- BeZnS2 (P-4m2): GGA-PBEsol lowest zone-center optical phonon frequency (negative if imaginary) 142.4 cm^-1, mean electronic dielectric constant ε$_∞$ 5.737, mean κ$_{lat}$ (T = 300 K) 29.77 W/m-K, κ$_L$ perpendicular to c at 300 K 33.74 W/m-K, lattice thermal conductivity in the c direction at 300 K 21.82 W/m-K, mean κ$_{lat}$ of the monoisotopic crystal at T = 300 K 33.06 W/m-K